Relaxed structures from a DFT study of the aqueous cleavage of the Ge-O bond of Ge(OH)3-OSiH3 (a cluster model of SiGe's oxide) by HF2⁻; 6 further explicit waters

They can include metastable forms and fragments. Learned potentials proposed many of the starting structures.

The reactants' complex (2 F, 1 Ge, 19 H, 10 O and 1 Si atoms, charge -1, singlet), relaxed in B3LYP-D4 in a continuum of water:
33
pbc="F F F"
O 0.217 0.408 1.527
Ge -1.28 -0.528 1.324
O -1.471 -1.167 -0.319
O -1.397 -1.803 2.545
O -2.633 0.57 1.567
Si -2.857 2.157 1.976
F -0.616 3.007 -1.724
F 2.169 -1.143 0.909
O 1.14 -0.545 -3.072
O -1.314 0.493 -2.557
O 0.799 -2.397 -1.01
O 2.747 0.581 -1.087
O 1.016 2.383 -0.121
O 1.107 -2.884 2.604
H 1.021 -0.166 1.323
H -0.661 -1.7 -0.585
H -0.521 -2.274 2.615
H -4.318 2.395 1.996
H -2.214 3.046 0.979
H -2.284 2.433 3.316
H 1.571 -2.275 1.973
H 0.237 -0.134 -2.997
H 1.317 -0.654 -4.018
H -1.138 1.414 -2.267
H -1.455 -0.015 -1.726
H 1.366 -1.986 -0.311
H 0.993 -1.874 -1.819
H 2.62 -0.072 -0.357
H 2.26 0.195 -1.849
H 0.597 1.762 0.531
H 1.708 1.801 -0.553
H 1.151 -3.759 2.189
H 0.121 2.73 -1.003

The products' complex (2 F, 1 Ge, 19 H, 10 O and 1 Si atoms, charge -1, singlet), relaxed in B3LYP-D4 in a continuum of water:
33
pbc="F F F"
O 0.596 0.819 -1.102
Ge -0.579 1.969 -0.383
O -1.099 1.697 1.318
O -1.167 3.383 -1.321
O -0.421 -1.74 -1.327
Si -1.585 -2.025 -2.477
F -2.028 0.999 -1.069
F 0.851 3.002 0.256
O 3.371 2.563 1.167
O -1.008 -2.063 1.228
O 0.586 -0.279 2.44
O 2.587 -0.052 0.538
O 2.342 -2.424 -1.056
O -3.168 -0.287 1.055
H 0.173 -0.055 -1.275
H -1.887 1.111 1.352
H -0.58 4.14 -1.164
H -1.443 -3.401 -3.018
H -2.941 -1.875 -1.898
H -1.373 -1.052 -3.572
H -2.522 -1.015 1.183
H -2.99 0.018 0.143
H 2.455 2.778 0.882
H -0.941 -2.951 1.609
H -0.375 -1.483 1.74
H 1.372 -0.244 1.842
H 0.044 0.49 2.153
H 3.076 0.753 0.816
H 1.898 0.304 -0.079
H 1.398 -2.237 -1.237
H 2.62 -1.674 -0.495
H -0.647 -1.913 -0.365
H 3.387 2.749 2.118

An intermediate (2 F, 1 Ge, 19 H, 10 O and 1 Si atoms, charge -1, singlet), relaxed in B3LYP-D4 in a continuum of water:
33
pbc="F F F"
O -0.049 -3.683 -0.298
Ge -0.432 -2.019 0.287
O -2.11 -1.351 0.124
O 0.836 -1.069 1.139
O 0.03 -1.315 -1.423
Si 0.82 -2.019 -2.682
F -0.967 -2.695 1.937
F 1.652 2.302 -1.109
O -1.913 2.427 -0.02
O -2.628 0.643 1.957
O 0.478 3.199 1.16
O 0.047 0.931 2.75
O -0.4 1.23 -1.733
O 2.861 0.165 -0.197
H -0.192 -4.325 0.415
H -2.207 -0.927 -0.744
H 1.508 -0.662 0.535
H 1.083 -0.952 -3.683
H 0.009 -3.079 -3.332
H 2.121 -2.602 -2.267
H 2.465 0.989 -0.586
H -1.08 1.605 -1.065
H -1.141 2.852 0.43
H -2.509 -0.131 1.359
H 0.997 2.891 0.382
H 0.438 2.425 1.767
H -0.277 0.234 -1.577
H 0.372 0.16 2.211
H 0.416 0.809 3.637
H -1.75 0.741 2.388
H 0.532 1.711 -1.488
H 3.264 -0.303 -0.942
H -2.274 1.816 0.67

An intermediate (2 F, 1 Ge, 19 H, 10 O and 1 Si atoms, charge -1, singlet), relaxed in B3LYP-D4 in a continuum of water:
33
pbc="F F F"
O 0.102 1.148 2.038
Ge -0.796 -0.354 1.581
O -1.093 -0.852 -0.122
O -1.198 -1.507 2.904
O -2.405 0.533 1.689
Si -3.779 0.439 0.812
F -0.142 3.084 -1.796
F 0.953 -1.261 1.431
O 1.168 -0.758 -2.985
O -1.106 0.598 -2.451
O 0.378 -2.84 -1.376
O 2.424 -0.039 -0.608
O 1.301 2.337 -0.068
O 2.597 0.18 3.01
H 0.982 0.933 2.42
H -0.487 -1.565 -0.437
H -0.454 -2.114 3.045
H -4.844 1.168 1.55
H -4.234 -0.964 0.615
H -3.639 1.069 -0.528
H 3.337 0.528 2.489
H 0.337 -0.213 -2.928
H 1.47 -0.717 -3.905
H -0.834 1.518 -2.254
H -1.183 0.163 -1.568
H 1.151 -3.157 -0.885
H 0.743 -2.217 -2.047
H 1.925 -0.557 0.058
H 2.062 -0.32 -1.478
H 0.758 2.025 0.703
H 1.775 1.502 -0.352
H 2.224 -0.542 2.461
H 0.507 2.751 -1.019

An intermediate (2 F, 1 Ge, 19 H, 10 O and 1 Si atoms, charge -1, singlet), relaxed in B3LYP-D4 in a continuum of water:
33
pbc="F F F"
O 1.407 -0.254 1.046
Ge 0.663 -1.758 0.467
O 0.723 -1.163 -1.482
O 1.62 -3.185 -0.037
O -1.125 -1.775 0.31
Si -2.222 -2.838 -0.315
F 0.608 -2.415 2.173
F 1.418 1.99 -0.306
O -1.218 2.083 -0.647
O -2.098 0.615 1.543
O 2.561 0.602 -2.16
O 0.157 1.135 3.095
O -1.407 0.055 -2.385
O 1.158 3.451 1.867
H 1.389 0.527 0.429
H 1.496 -0.575 -1.748
H 1.781 -3.159 -0.994
H -2.328 -4.042 0.546
H -1.828 -3.262 -1.681
H -3.528 -2.142 -0.357
H 0.489 4.124 1.671
H -1.398 0.863 -1.798
H -0.235 2.081 -0.53
H -1.37 0.824 2.176
H 3.472 0.399 -1.901
H -1.267 0.389 -3.284
H -0.11 -0.707 -1.834
H 0.644 0.533 2.487
H 0.445 2.025 2.787
H -1.836 -0.247 1.16
H 2.221 1.239 -1.472
H 1.28 2.956 1.015
H -1.563 1.629 0.158
